Computed values

With transition-state theory on optB88-vdW//r2SCAN+rVV10, we obtain for the reaction MoCl5 → MoCl4* + Cl* at a full inhibitor layer of aniline (bound by aniline → C6H6N* + ½ H2; 3.9 per nm²), less one molecule per cell, on Mo(110), with half a layer of O in threefold hollows (2×1) (1.82 nm² cell, gas at 10 Pa) (remark: not checked against measurements; the adsorbed precursor is ionized, so this holds only at about one per cell; the product can fall back, so it assumes a further step that takes 1 s; with estimated vibrations) a log10 of the net rate per site in s⁻¹, ignoring competing reactions (250 °C) of 1.4, a log10 of the net rate per site in s⁻¹, ignoring competing reactions (400 °C) of -2.0 and a log10 of the net rate per site in s⁻¹, ignoring competing reactions (550 °C) of -4.2.
With transition-state theory on r2SCAN+rVV10, we obtain for the reaction Ru(dmpd)2 → Ru(dmpd)* + dmpd* (Ru(dmpd)2 = bis(2,4-dimethylpentadienyl)ruthenium) at a full inhibitor layer of butanethiol (bound by BuSH → C4H9S* + ½ H2; 6.1 per nm²) on clean (111) surface of copper (10 Pa gas pressure, 1.48 nm² cell) (remark: not checked against measurements; a surface atom is drawn up, over an unknown barrier; from a constrained structure, not a true saddle; the final products' energy is unknown; with estimated vibrations) a log10 of the net rate per site in s⁻¹, ignoring competing reactions (150 °C) of -49.1, a log10 of the net rate per site in s⁻¹, ignoring competing reactions (250 °C) of -39.8 and a log10 of the net rate per site in s⁻¹, ignoring competing reactions (350 °C) of -33.5.
Calculations on the reaction Ru(tmm)(CO)3 → Ru(tmm)(CO)2* + CO* (Ru(tmm)(CO)3 = tricarbonyl(trimethylenemethane)ruthenium) at a full inhibitor layer of butyl(dimethylamino)dimethylsilane (bound by SiMe2(nBu)(NMe2) → SiC8H20N* + ½ H2; 1.9 per nm²), less one molecule per cell, on clean (0001) surface of ruthenium (10 Pa gas pressure, 1.57 nm² cell) with transition-state theory on rev-vdW-DF2//r2SCAN+rVV10 (remark: not checked against measurements; with estimated vibrations) yield a Arrhenius activation energy of the reaction from the adsorbed state (250 °C) of 0.18 eV, a log10 of the rate constant of the reaction from the adsorbed state in s⁻¹ (250 °C) of 11.4, a log10 of the reverse rate constant in s⁻¹ (250 °C) of 12.3 and a log10 of the forward rate per site in s⁻¹, ignoring the reverse reaction (250 °C) of 4.2.
With transition-state theory on optB88-vdW//r2SCAN+rVV10, we obtain for the reaction C4H9S* → C4H9* + S* at a full inhibitor layer of butanethiol (bound by BuSH → C4H9S* + H*; 3.6 per nm²) on clean (111) face of CoSi₂ exposing a Si-Co-Si triple layer (1.10 nm² of surface per supercell) (remark: r2SCAN+rVV10 missed its lab check on layers' densities and losses; with estimated vibrations) a Arrhenius activation energy of the forward reaction (250 °C) of 1.31 eV and a log10 of the rate constant of the forward reaction in s⁻¹ (250 °C) of 1.0.
Calculations on the reaction N-H* + MoCp2H2 → N-MoH(C5H5)2* + H2 (MoCp2H2 = bis(cyclopentadienyl)dihydridomolybdenum) at a full inhibitor layer of acetic acid (bound by AcOH + NH2* → C2H3O2* + NH3; 4.3 per nm²), less one molecule per cell, on a-Si₃N₄ with 4.3 NH₂/nm² and 4.3 NH/nm² (1.16 nm² of surface per supercell) with rev-vdW-DF2//r2SCAN+rVV10 (remark: not checked against measurements; a structure isn't fully relaxed; from a constrained structure, not a true saddle; its edge-sharing tetrahedra may be unusually reactive; one patch of a glass that a learned potential made; the slab has a lower form) yield a transition-state energy (relative to the separated reactants) of 2.60 eV, an activation barrier (from the adsorbed state) of 3.36 eV and a shift of the transition-state energy by the inhibitor (inhibited less uninhibited surface, each at its best site) of 0.78 eV.
With transition-state theory on r2SCAN+rVV10, we obtain for H2 adsorbed on AlN(0001), with NH2 on three in four of the top Al atoms and NH3 on the rest, carrying the product of N-H* + Ru(acac)2(CO)2 → N-Ru(acac)(CO)2* + Hacac (1.00 nm² of surface per supercell) (remark: not checked against measurements; the polar slab has an unscreened field; the precursor's own reaction is doubtful) a log10 of the rate constant of molecular desorption in s⁻¹ (450 °C) of 13.1.
Calculations on MoCl5 adsorbed on a full inhibitor layer of CF3C2H4SH (bound by CF3C2H4SH → C3H4SF3* + ½ H2; 5.6 per nm²) on clean TiN (100) facet (1.78 nm² of surface per supercell) with rev-vdW-DF2//r2SCAN+rVV10 (remark: not checked against measurements) yield a molecular adsorption energy (negative if bound) of -0.29 eV.
With transition-state theory on r2SCAN+rVV10, we obtain for the reaction O-H* + Hf(NO3)4 → O-Hf(NO3)3* + HNO3 at a full inhibitor layer of aniline (bound by aniline + OH* → C6H6N* + H2O; 4.2 per nm²) on amorphous HfO₂ surface with an OH density of 6.7 nm⁻² (10 Pa gas pressure, 1.19 nm² cell) (remark: not checked against measurements; a surface atom is drawn up, over an unknown barrier; from a constrained structure, not a true saddle; one patch of a glass that a learned potential made; the top may be a constrained point on the way into the layer; with estimated vibrations) a log10 of the prefactor of the reaction from the adsorbed state in s⁻¹ (250 °C) of 10.1 and a log10 of the rate constant of the reaction from the adsorbed state in s⁻¹ (250 °C) of -8.4.
With r2SCAN+rVV10, we obtain for bis(ethylcyclopentadienyl)ruthenium adsorbed on W(110) surface covered by half a monolayer of oxygen on triply coordinated sites in a (2×1) pattern (1.13 nm² of surface per supercell) a change in the cell's dipole moment on adsorption (positive if its positive end points outward) of 0.46 e Å, a change in work function on adsorption of -0.75 eV, a zero-point correction to the adsorption energy of -0.01 eV and a harmonic entropy of adsorption (250 °C, 1 bar) of -177 J/(mol K).
With r2SCAN+rVV10, we obtain for the reaction Mo(PhEt)2 → Mo(PhEt)* + PhEt (Mo(PhEt)2 = bis(ethylbenzene)molybdenum) on SiO₂ (amorphous, 4.1 surface F per nm²) (1.45 nm² of surface per supercell) (remark: one patch of a glass that a learned potential made; the slab has a lower form) a Mo-F distance at the transition state (a bond that the reaction forms) of 3.36 Å, a Mo-C distance at the transition state (a bond that the reaction breaks, shortest of 6) of 2.17 Å, a Mo-C distance at the transition state (a bond that the reaction breaks, longest of 6) of 3.11 Å and a lower bound on the transition state's imaginary frequency of 134 cm-1.
With rev-vdW-DF2//r2SCAN+rVV10, we obtain for HfCl4 adsorbed on a full inhibitor layer of aniline (bound by aniline → C6H6N* + H*; 2.7 per nm²), less one molecule per cell, on bare amorphous Al2O3 (1.11 nm² cell) (remark: not checked against measurements; one patch of a glass that a learned potential made) a molecular adsorption energy (negative if bound) of -1.55 eV.
Calculations on HfCl4 adsorbed on Ge(100)-(2×1), with one H on each dimer atom (1.28 nm² cell, gas at 10 Pa) with transition-state theory on ωB97M-V//r2SCAN+rVV10 (remark: not checked against measurements) yield a log10 of the equilibrium fractional coverage by the intact molecule, ignoring reactions (250 °C) of -6.7.
Calculations on the reaction Mo(NtBu)2(NMe2)* + H2 → MoH(NtBu)2* + HNMe2 on Cu2O(100) with 5.6 bridging OH per nm² (a model of copper's native oxide), carrying the product of O-H* + Mo(NtBu)2(NMe2)2 → O-Mo(NtBu)2(NMe2)* + HNMe2 (10 Pa gas pressure, 1.43 nm² cell) with transition-state theory on r2SCAN+rVV10 (remark: not checked against measurements) yield a Arrhenius activation energy of desorption of the gaseous product (250 °C) of 0.87 eV, a log10 of the prefactor of desorption of the gaseous product in s⁻¹ (250 °C) of 17.6 and a log10 of the rate constant of desorption of the gaseous product in s⁻¹ (250 °C) of 9.2.
Calculations on MoO2Cl2 adsorbed on a full inhibitor layer of butylphosphonic acid (bound by BuPO3H2 → PC4H10O3* + ½ H2; 5.4 per nm²), less one molecule per cell, on clean (0001) surface of cobalt (1.47 nm² of surface per supercell) with transition-state theory on rev-vdW-DF2//r2SCAN+rVV10 (remark: not checked against measurements; it binds more strongly between the inhibitors; rates may be too high at low temperature; with estimated vibrations) yield a Arrhenius activation energy of molecular desorption (400 °C) of 0.53 eV, a log10 of the rate constant of molecular desorption in s⁻¹ (250 °C) of 11.3, a log10 of the rate constant of molecular desorption in s⁻¹ (400 °C) of 12.5 and a log10 of the rate constant of molecular desorption in s⁻¹ (550 °C) of 13.2.
Calculations on tricarbonyl(trimethylenemethane)ruthenium adsorbed on a full inhibitor layer of aniline (bound by aniline + OH* → C6H6N* + H2O; 3.6 per nm²), less one molecule per cell, on OH-terminated wz-CoO(0001), 5.7 bridge-bonded OH per nm², a model for cobalt's native oxide (1.40 nm² of surface per supercell) with rev-vdW-DF2//r2SCAN+rVV10 (remark: not checked against measurements; this method nearly closes the oxide's gap) yield a molecular adsorption energy (negative if bound) of -0.57 eV.
Calculations on the reaction Cl* + HfCp(NMe2)3 → NMe2* + Hf(C5H5)Cl(NMe2)2 (HfCp(NMe2)3 = (cyclopentadienyl)tris(dimethylamido)hafnium) on Si(100)-(2×1), with one Cl on each dimer atom (1.18 nm² cell) with rev-vdW-DF2//r2SCAN+rVV10 (remark: r2SCAN+rVV10 missed its lab check on barriers; a lower path may exist; an electron probably moves on adsorption) yield an activation barrier (from the adsorbed state) of 1.24 eV.
Calculations on the reaction Ru(C6H6)(chd·H)* + H2 → RuH(C6H6)(chd·H)* + H* (with that H on an atom that held the fragment) on amorphous TiO₂ (4.1 OH per nm²) after chemisorption of Ru(C₆H₆)(chd) as O-Ru(C₆H₆)(chd·H)* at O-H* sites, with no ligand released (1.46 nm² of surface per supercell) with rev-vdW-DF2//r2SCAN+rVV10 (remark: not checked against measurements; a product has no bond to the surface, and might desorb; one patch of a glass that a learned potential made; other bonds change too) yield a reaction energy (from the separated reactants to the adsorbed products) of 0.06 eV.
Calculations on the reaction [C2H3O2]* + Ta(NMe2)5 → NMe2* + [C2H3O2]Ta(NMe2)4* (Ta(NMe2)5 = pentakis(dimethylamido)tantalum) at a full inhibitor layer of acetic acid (bound by AcOH → C2H3O2* + ½ H2; 5.2 per nm²) on bare cubic TaN(100), distorted (1.54 nm² cell, gas at 10 Pa) with transition-state theory on optB88-vdW//r2SCAN+rVV10 (remark: not checked against measurements; a structure isn't fully relaxed; from a constrained structure, not a true saddle; its electronic state is in doubt; the final products' energy is unknown; the ideal slab's distortion is peculiar to this cell; with estimated vibrations) yield a log10 of the net rate per site in s⁻¹, ignoring competing reactions (150 °C) of -44.4, a log10 of the net rate per site in s⁻¹, ignoring competing reactions (250 °C) of -37.0 and a log10 of the net rate per site in s⁻¹, ignoring competing reactions (350 °C) of -31.9.
With optB88-vdW//r2SCAN+rVV10, we obtain for the reaction O-H* + Mo(MeCp)(CO)2(NO) → O-Mo(CO)2(NO)* + MeCpH (Mo(MeCp)(CO)2(NO) = dicarbonyl(methylcyclopentadienyl)(nitrosyl)molybdenum) on amorphous MoO₃ slab with a surface OH density of 4.1 per nm², modeling the native oxide on molybdenum (1.46 nm² of surface per supercell) (remark: not checked against measurements; one patch of a glass that a learned potential made) a reaction energy (from the separated reactants to the adsorbed products) of -1.17 eV.
With transition-state theory on r2SCAN+rVV10, we obtain for the reaction O-H* + MoF6 → O-MoF5* + HF (with that O pulled off the surface in the product's settled form) on amorphous InGaZnO₄ surface with an OH density of 6.9 nm⁻² (10 Pa gas pressure, 1.16 nm² cell) (remark: not checked against measurements; a lower, reacted state exists; one patch of a glass that a learned potential made; other bonds change too; the slab has a lower form; with estimated vibrations) a Arrhenius activation energy of desorption of the gaseous product (250 °C) of 0.96 eV, a log10 of the prefactor of desorption of the gaseous product in s⁻¹ (250 °C) of 16.4 and a log10 of the rate constant of desorption of the gaseous product in s⁻¹ (250 °C) of 7.2.
Calculations on the reaction [C4H9S]* + Hf(NMe2)4 → NMe2* + [C4H9S]Hf(NMe2)3 (Hf(NMe2)4 = tetrakis(dimethylamido)hafnium) at a full inhibitor layer of butanethiol (bound by BuSH → C4H9S* + H*; 2.5 per nm²), less one molecule per cell, on clean TiC (100) facet (1.21 nm² of surface per supercell) with optB88-vdW//r2SCAN+rVV10 (remark: not checked against measurements; from a constrained structure, not a true saddle) yield a transition-state energy (relative to the separated reactants) of -0.61 eV.
With transition-state theory on r2SCAN+rVV10, we obtain for HfCl4 adsorbed on a full inhibitor layer of (dimethylamino)trimethylsilane (bound by SiMe3(NMe2) → SiC5H14N* + ½ H2; 1.9 per nm²) on clean (111) surface of iridium (1.59 nm² of surface per supercell) (remark: not checked against measurements; the inhibitors move aside, over an unknown barrier; with estimated vibrations) a log10 of the prefactor of molecular desorption in s⁻¹ (250 °C) of 17.3.
With transition-state theory on r2SCAN+rVV10, we obtain for the reaction O-H* + MoCl5 → O-MoCl4* + HCl on rutile SnO₂(110), hydroxylated (terminal OH: 4.7 nm⁻², bridging OH: 4.7 nm⁻²) (10 Pa gas pressure, 1.29 nm² cell) (remark: this method missed its lab check on sticking probabilities; includes a surface proton's move; other bonds change too; sensitive to the slab's thickness; the saddle may be that of another motion) a log10 of the net rate per site in s⁻¹, ignoring competing reactions (150 °C) of 3.8, a log10 of the net rate per site in s⁻¹, ignoring competing reactions (250 °C) of 4.1, a log10 of the net rate per site in s⁻¹, ignoring competing reactions (350 °C) of 4.1 and a log10 of the net rate per site in s⁻¹, ignoring competing reactions (450 °C) of 4.1.